DFT results

non-crystalline GeSe, reaction Ge-Ge + CH3OH → Ge-OCH3 + H-Ge of one molecule with one Ge-Ge bond, at one 2.52 Å bond picked for a low transition state and for a low product, with the attacked Ge bonded to 3 Se and 1 Ge, and the leaving Ge to 2 Se and 2 Ge at angles of 96°, 102° and 140° to the bond, in the product / r2SCAN+rVV10 (remark: a learned potential made the glass) / internuclear distance r(Ge–Ge), attacked atom to leaving atom 3.97 Å / Ge–O_mol distance at the attacked Ge 1.80 Å / interatomic distance between the reacting molecule's O and the migrating H 2.50 Å / Ge(leaving)–H(transferred) distance 1.54 Å